Relaxed structures from a DFT study of Fe on In's site at the In core of the 90° Shockley partial in InP (F-43m)

They can include metastable forms and reference structures, such as a clean host or a free molecule. Learned potentials proposed many of the starting structures, and made any amorphous part.

The defect in the dipole's cell (FeIn287P288, charge +1, net moment 4 μB), relaxed in r2SCAN:
576
Lattice="20.4103 -20.5032 0.021 22.9027 20.5032 -0.0398 0 0 16.707" pbc="T T T"
P 11.417 -10.67 0.02
P 21.137 -7.262 0.006
P 28.303 -7.264 0.003
In 8.951 -6.377 0.009
In 23.546 -6.398 0.003
In 30.702 -6.428 0.025
P 30.782 -3.862 0.011
P 37.696 -3.925 -0.002
P 8.856 -3.815 0.001
P 23.693 -3.836 0
In 18.929 -2.984 0
In 26.1 -2.958 -0.008
In 8.167 0.479 0.034
P 36.881 2.938 -0.011
P 22.066 2.991 -0.008
P 15.007 3.111 0.002
In 10.281 3.942 -0.008
In 17.385 3.909 0.007
In 24.485 3.867 -0.012
P 24.597 6.422 -0.005
P 31.882 6.36 0.037
P 17.442 6.451 0.01
In 34.306 7.249 -0.009
In 12.662 7.269 -0.009
In 19.836 7.289 -0.001
In 27.018 7.268 -0.001
P 12.65 9.805 -0.007
P 19.845 9.839 0.005
P 27.053 9.83 -0.008
In 15.046 10.636 0.037
In 22.241 10.701 -0.01
In 29.472 10.684 0.003
P 29.44 13.249 -0.021
P 22.191 13.259 -0.018
In 17.395 14.031 -0.004
In 24.596 14.114 -0.026
In 31.866 3.781 0.112
P 15.008 13.182 0.09
In 14.545 0.601 0.216
In 33.185 -3.085 0.289
P 33.934 -0.613 0.9
In 12.071 0.606 1.531
P 36.008 -0.626 1.738
P 12.764 -3.733 1.948
In 12.675 -6.314 2.037
P 30.047 -0.496 2.008
In 25.379 0.447 1.993
In 40.871 0.45 2.018
P 11.432 3.047 2.043
In 6.737 3.917 2.048
In 9.058 7.303 2.046
In 23.234 17.518 2.039
P 22.876 20.067 2.005
P 17.632 -17.505 2.08
In 20.043 -16.648 2.081
P 19.916 -14.094 2.086
P 27.079 -14.045 2.07
In 15.031 -13.266 2.094
In 22.321 -13.24 2.085
P 15.036 -10.685 2.092
P 22.286 -10.683 2.087
P 29.448 -10.664 2.084
In 31.86 -9.889 2.095
In 10.214 -9.767 2.112
In 17.464 -9.823 2.094
In 24.685 -9.82 2.088
P 31.846 -7.353 2.096
P 17.516 -7.255 2.101
P 24.72 -7.265 2.089
P 10.231 -7.178 2.097
In 19.944 -6.403 2.095
In 27.119 -6.419 2.086
P 27.225 -3.861 2.079
P 5.228 -3.814 2.096
P 20.095 -3.841 2.101
In 36.516 -3.138 2.101
In 22.522 -2.967 2.084
In 29.621 -3.037 2.095
In 7.649 -2.919 2.128
In 15.289 -2.931 2.066
P 15.902 -0.44 2.127
P 22.934 -0.425 2.06
In 4.779 0.436 2.107
In 18.278 0.43 2.113
P 4.386 2.98 2.064
P 18.509 2.986 2.092
P 25.705 2.994 2.064
In 35.546 3.72 2.076
In 28.161 3.825 2.072
In 20.903 3.859 2.088
In 13.795 3.958 2.065
P 35.508 6.318 2.066
P 21.006 6.415 2.089
P 28.241 6.393 2.08
P 13.845 6.486 2.094
In 30.675 7.239 2.129
In 16.252 7.273 2.101
In 23.406 7.284 2.086
P 16.249 9.817 2.12
P 23.438 9.843 2.082
P 30.705 9.821 2.092
In 18.641 10.669 2.095
In 25.848 10.701 2.079
P 18.59 13.221 2.094
P 25.814 13.263 2.068
In 20.977 14.092 2.073
In 28.229 14.127 2.072
P 20.846 16.649 2.052
In 34.227 -6.534 2.225
P 7.235 -0.376 2.223
P 33.033 2.885 2.249
P 34.167 -3.996 2.411
In 32.351 0.417 2.65
P 12.337 -0.433 3.884
P 39.578 -0.433 4.037
In 28.824 0.429 4.04
In 37.094 0.429 3.984
In 11.636 -2.897 4.097
P 3.535 -0.449 4.144
P 26.436 -0.437 4.134
In 1.132 0.435 4.133
P 14.928 2.976 4.131
P 36.854 2.972 4.144
P 7.874 3.113 4.142
In 39.294 3.841 4.123
In 10.259 3.957 4.132
P 10.256 6.494 4.128
P 24.439 16.649 4.134
In 19.643 17.53 4.127
P 21.225 -17.518 4.174
In 23.62 -16.655 4.177
P 16.278 -14.102 4.176
P 23.504 -14.103 4.176
In 18.699 -13.246 4.174
In 25.894 -13.24 4.177
P 11.42 -10.681 4.191
P 18.678 -10.685 4.177
P 25.852 -10.691 4.178
In 28.246 -9.86 4.175
In 13.834 -9.772 4.173
In 21.092 -9.83 4.177
P 21.139 -7.27 4.178
P 28.247 -7.321 4.179
P 13.862 -7.187 4.158
In 30.66 -6.587 4.19
In 16.312 -6.367 4.186
In 23.545 -6.403 4.176
In 9.028 -6.243 4.188
P 30.641 -4.065 4.168
P 37.708 -3.899 4.202
P 16.432 -3.801 4.199
P 23.684 -3.846 4.172
P 9.063 -3.632 4.188
In 3.938 -2.992 4.174
In 18.9 -2.965 4.185
In 26.089 -2.985 4.166
P 19.353 -0.432 4.244
In 14.728 0.405 4.214
In 21.786 0.439 4.182
P 29.354 2.948 4.184
P 22.086 2.989 4.171
In 17.317 3.838 4.171
In 24.504 3.859 4.158
P 17.41 6.394 4.186
P 24.615 6.421 4.166
P 31.878 6.352 4.241
In 34.309 7.235 4.16
In 12.655 7.3 4.179
In 19.806 7.254 4.176
In 27.034 7.281 4.166
P 12.643 9.836 4.18
P 19.829 9.809 4.179
P 27.079 9.851 4.163
In 15.053 10.621 4.215
In 22.225 10.68 4.171
In 29.501 10.73 4.171
P 22.176 13.237 4.161
P 29.509 13.313 4.153
In 17.397 14.049 4.188
In 24.577 14.094 4.153
In 31.849 3.772 4.332
P 15.029 13.16 4.266
In 8.356 0.596 4.356
In 32.927 -3.121 4.49
P 32.251 -0.632 5.128
In 10.833 0.595 5.644
P 30.172 -0.629 5.95
P 36.129 -0.499 6.13
In 40.817 0.435 6.136
In 29.583 -3.124 6.242
P 4.376 2.984 6.248
P 11.433 3.039 6.18
In 13.822 3.864 6.229
In 28.126 3.855 6.246
P 13.837 6.418 6.245
In 9.059 7.293 6.224
P 25.802 13.242 6.239
In 20.972 14.095 6.246
In 28.215 14.101 6.234
P 20.833 16.654 6.221
In 23.221 17.522 6.219
P 22.846 20.072 6.173
P 17.6 -17.516 6.257
In 20.018 -16.658 6.262
P 19.902 -14.101 6.267
P 27.08 -14.061 6.275
In 15.073 -13.221 6.266
In 22.31 -13.248 6.267
P 15.052 -10.653 6.259
P 22.277 -10.69 6.269
P 29.448 -10.668 6.264
In 31.853 -9.869 6.292
In 10.216 -9.771 6.277
In 17.48 -9.814 6.264
In 24.676 -9.83 6.268
P 17.528 -7.253 6.261
P 24.707 -7.276 6.269
P 31.845 -7.33 6.302
P 10.229 -7.182 6.273
In 19.953 -6.403 6.266
In 27.108 -6.449 6.272
In 12.668 -6.305 6.267
P 27.19 -3.895 6.266
P 5.2 -3.848 6.252
P 20.102 -3.846 6.264
P 12.738 -3.718 6.277
In 22.526 -2.975 6.263
In 36.51 -3.046 6.274
In 7.607 -2.923 6.251
In 15.244 -2.918 6.308
P 6.98 -0.435 6.273
P 22.937 -0.435 6.275
In 4.613 0.427 6.268
In 18.118 0.434 6.321
In 25.348 0.461 6.253
P 18.484 2.978 6.263
P 25.685 3.004 6.258
In 20.891 3.843 6.255
In 35.641 3.844 6.275
In 6.743 3.895 6.254
P 20.999 6.402 6.262
P 28.23 6.415 6.262
P 35.558 6.404 6.25
In 16.232 7.251 6.275
In 23.403 7.268 6.253
In 30.662 7.264 6.305
P 16.242 9.799 6.301
P 23.433 9.828 6.256
P 30.7 9.838 6.267
In 18.636 10.651 6.267
In 25.844 10.682 6.25
P 18.593 13.202 6.266
In 34.238 -6.524 6.369
P 15.655 -0.381 6.438
P 33.22 2.941 6.43
P 34.192 -3.981 6.485
In 33.848 0.466 6.819
P 10.544 -0.441 8.013
In 29.124 0.437 8.193
In 37.364 0.404 8.167
P 13.888 -7.22 8.337
In 3.958 -2.984 8.346
In 26.1 -2.959 8.347
In 11.263 -2.905 8.26
P 39.752 -0.452 8.274
P 26.636 -0.43 8.265
In 1.095 0.428 8.337
In 8.159 0.418 8.346
In 21.745 0.441 8.345
P 36.879 2.936 8.344
P 7.929 2.987 8.317
P 29.389 2.978 8.312
P 14.998 3.1 8.341
In 10.276 3.92 8.254
In 24.483 3.865 8.345
In 39.293 3.853 8.321
P 24.596 6.419 8.35
P 10.251 6.459 8.302
In 34.307 7.249 8.342
In 12.655 7.26 8.326
P 12.648 9.799 8.342
P 27.052 9.826 8.345
In 22.235 10.693 8.344
P 22.181 13.25 8.336
P 29.439 13.244 8.332
In 17.393 14.029 8.35
In 24.585 14.102 8.327
P 24.451 16.658 8.307
In 19.641 17.495 8.319
P 21.219 -17.52 8.35
In 23.616 -16.656 8.357
P 16.28 -14.091 8.359
P 23.51 -14.099 8.356
In 18.7 -13.237 8.358
In 25.895 -13.211 8.355
P 11.418 -10.67 8.37
P 18.674 -10.676 8.358
P 25.875 -10.661 8.357
In 13.84 -9.795 8.355
In 21.089 -9.822 8.357
In 28.277 -9.823 8.356
P 21.136 -7.262 8.36
P 28.304 -7.268 8.361
In 8.947 -6.372 8.361
In 16.332 -6.396 8.356
In 23.545 -6.397 8.358
In 30.702 -6.43 8.38
P 30.782 -3.864 8.365
P 37.695 -3.927 8.351
P 8.848 -3.813 8.353
P 16.477 -3.84 8.356
P 23.693 -3.836 8.354
In 18.925 -2.986 8.36
P 3.515 -0.447 8.381
P 19.331 -0.448 8.374
P 22.063 2.988 8.351
In 17.376 3.901 8.353
P 17.438 6.443 8.363
P 31.883 6.36 8.39
In 19.831 7.283 8.352
In 27.017 7.264 8.353
P 19.84 9.833 8.359
In 15.043 10.633 8.387
In 29.471 10.681 8.357
P 15.007 13.18 8.443
In 31.866 3.781 8.465
In 33.186 -3.085 8.642
In 14.54 0.591 8.565
P 33.935 -0.614 9.253
In 12.012 0.646 9.765
P 36.008 -0.628 10.093
P 12.734 -3.691 10.303
In 25.38 0.447 10.349
P 11.441 3.076 10.334
P 17.627 -17.507 10.438
In 20.038 -16.648 10.443
P 19.913 -14.094 10.443
P 27.088 -14.079 10.431
In 15.029 -13.266 10.449
In 22.318 -13.24 10.443
P 15.035 -10.685 10.446
P 22.285 -10.684 10.442
P 29.45 -10.69 10.44
In 31.857 -9.898 10.445
In 17.463 -9.825 10.449
In 24.683 -9.82 10.443
P 31.844 -7.361 10.45
P 24.72 -7.266 10.443
P 10.232 -7.182 10.444
In 19.944 -6.405 10.45
In 27.12 -6.421 10.442
In 12.665 -6.284 10.392
P 27.227 -3.863 10.432
P 5.217 -3.822 10.445
In 22.522 -2.968 10.439
In 29.622 -3.038 10.449
In 15.269 -2.942 10.423
P 30.049 -0.497 10.36
P 22.936 -0.427 10.42
In 4.761 0.419 10.439
In 40.855 0.448 10.389
P 4.4 2.971 10.413
P 18.491 2.981 10.447
P 25.704 2.993 10.419
In 35.545 3.72 10.43
In 28.16 3.825 10.427
In 6.767 3.876 10.399
In 20.89 3.853 10.444
In 13.802 3.972 10.397
P 35.508 6.318 10.419
P 20.999 6.409 10.443
P 28.241 6.392 10.435
P 13.842 6.495 10.437
In 9.066 7.271 10.397
In 23.401 7.279 10.439
P 23.434 9.838 10.435
P 30.705 9.82 10.446
In 18.638 10.667 10.449
In 25.844 10.695 10.432
P 18.587 13.218 10.448
P 25.809 13.257 10.42
In 20.973 14.089 10.428
In 28.224 14.121 10.421
P 20.841 16.645 10.408
In 23.228 17.513 10.397
P 22.853 20.061 10.395
In 10.216 -9.77 10.462
P 17.517 -7.257 10.456
P 20.096 -3.844 10.457
In 36.515 -3.141 10.455
In 7.636 -2.921 10.472
P 15.839 -0.443 10.518
In 18.232 0.427 10.49
In 30.675 7.238 10.483
In 16.251 7.275 10.451
P 16.246 9.816 10.472
In 34.225 -6.538 10.578
P 7.217 -0.381 10.558
P 33.033 2.885 10.603
P 34.166 -4 10.764
In 32.352 0.417 11.002
P 12.092 -0.358 12.248
In 37.088 0.428 12.342
P 39.569 -0.437 12.405
In 28.827 0.429 12.392
In 10.276 3.877 12.433
P 21.237 -17.519 12.527
In 23.636 -16.662 12.525
P 16.276 -14.103 12.53
P 23.508 -14.109 12.529
In 18.697 -13.247 12.529
In 25.897 -13.245 12.522
P 11.42 -10.681 12.544
P 18.677 -10.687 12.531
P 25.854 -10.696 12.529
In 28.25 -9.87 12.526
In 13.832 -9.769 12.523
In 21.09 -9.831 12.53
P 21.14 -7.272 12.531
P 28.249 -7.33 12.532
P 13.86 -7.181 12.504
In 30.66 -6.591 12.543
In 16.312 -6.369 12.541
In 23.544 -6.403 12.528
In 9.024 -6.269 12.535
P 30.641 -4.068 12.521
P 23.686 -3.847 12.524
P 9.049 -3.668 12.523
In 3.945 -2.989 12.525
In 18.898 -2.969 12.539
In 26.091 -2.985 12.518
In 11.586 -2.886 12.456
P 3.564 -0.446 12.515
P 26.441 -0.438 12.486
In 1.154 0.434 12.501
In 21.777 0.437 12.536
Fe 7.731 0.696 12.55
P 29.355 2.948 12.537
P 7.909 2.995 12.499
P 14.896 2.982 12.483
P 22.079 2.987 12.524
P 36.852 2.972 12.5
In 17.302 3.832 12.526
In 39.291 3.84 12.479
In 24.499 3.857 12.511
P 10.25 6.428 12.484
P 17.401 6.39 12.539
P 24.612 6.42 12.52
In 34.309 7.234 12.514
In 12.64 7.28 12.524
In 19.801 7.251 12.53
In 27.031 7.279 12.519
P 12.634 9.819 12.532
P 19.828 9.807 12.532
P 27.076 9.848 12.516
In 22.224 10.679 12.524
In 29.497 10.725 12.525
P 22.178 13.237 12.515
P 29.503 13.307 12.504
In 17.393 14.043 12.542
In 24.579 14.095 12.506
P 24.445 16.65 12.488
In 19.64 17.527 12.484
P 37.705 -3.903 12.557
P 16.429 -3.804 12.551
P 19.341 -0.435 12.6
In 14.597 0.42 12.557
P 31.878 6.352 12.595
In 15.045 10.612 12.567
P 15.024 13.152 12.62
In 31.849 3.772 12.685
In 32.927 -3.123 12.843
P 32.251 -0.634 13.481
P 30.172 -0.63 14.303
In 11.219 0.635 14.369
P 36.123 -0.5 14.487
P 7.23 -0.372 14.534
In 40.827 0.436 14.494
P 22.86 20.074 14.534
P 17.607 -17.515 14.609
In 20.026 -16.66 14.612
P 19.903 -14.103 14.62
P 27.089 -14.063 14.618
In 15.072 -13.222 14.619
In 22.311 -13.25 14.617
P 15.052 -10.654 14.608
P 22.277 -10.692 14.621
P 29.453 -10.682 14.615
In 31.855 -9.872 14.646
In 10.217 -9.775 14.632
In 17.479 -9.815 14.618
In 24.674 -9.828 14.614
P 17.53 -7.255 14.613
P 24.706 -7.275 14.62
P 10.23 -7.187 14.626
In 19.955 -6.405 14.618
In 27.108 -6.448 14.621
In 12.668 -6.309 14.614
P 27.19 -3.895 14.618
P 5.23 -3.818 14.604
P 20.105 -3.849 14.614
P 12.735 -3.715 14.613
In 29.583 -3.124 14.594
In 22.528 -2.976 14.615
In 36.508 -3.047 14.628
In 7.651 -2.92 14.584
P 22.944 -0.437 14.619
In 4.771 0.432 14.574
In 25.352 0.461 14.602
P 4.408 2.981 14.593
P 18.474 2.979 14.616
P 25.686 3.005 14.609
P 11.428 3.12 14.576
In 20.885 3.843 14.607
In 35.639 3.845 14.629
In 6.771 3.896 14.585
In 13.86 3.898 14.601
In 28.126 3.856 14.598
P 13.833 6.44 14.604
P 20.998 6.404 14.615
P 28.23 6.415 14.615
P 35.557 6.405 14.605
In 9.07 7.277 14.574
In 16.237 7.259 14.63
In 23.403 7.272 14.606
P 23.437 9.834 14.609
P 30.7 9.838 14.62
In 18.638 10.654 14.62
In 25.849 10.692 14.604
P 18.596 13.204 14.62
P 25.815 13.256 14.592
In 20.976 14.097 14.6
In 28.23 14.121 14.587
P 20.84 16.656 14.575
In 23.229 17.525 14.573
P 31.845 -7.334 14.655
In 34.237 -6.527 14.723
In 15.245 -2.914 14.657
In 18.086 0.436 14.662
In 30.662 7.264 14.659
P 16.242 9.804 14.654
P 34.191 -3.983 14.84
P 15.603 -0.366 14.76
P 33.219 2.941 14.784
In 33.844 0.466 15.174
P 10.54 -0.487 16.516
In 29.124 0.437 16.546
In 37.363 0.406 16.518
In 11.291 -2.976 16.632
P 39.75 -0.452 16.623
P 26.636 -0.43 16.617
P 21.234 -17.521 16.697
In 23.628 -16.658 16.697
P 16.28 -14.09 16.711
P 23.515 -14.1 16.703
In 18.701 -13.237 16.71
In 25.895 -13.202 16.696
P 18.675 -10.676 16.711
P 25.875 -10.654 16.702
In 13.842 -9.802 16.704
In 21.09 -9.823 16.71
In 28.277 -9.818 16.7
P 13.893 -7.229 16.68
In 16.334 -6.396 16.704
P 16.481 -3.839 16.7
In 3.981 -2.969 16.7
P 3.619 -0.42 16.692
P 19.342 -0.447 16.695
In 1.165 0.431 16.667
In 21.753 0.443 16.683
P 7.927 3.028 16.683
P 29.389 2.978 16.665
In 39.295 3.854 16.672
P 10.255 6.474 16.671
P 24.472 16.672 16.659
In 19.643 17.496 16.67
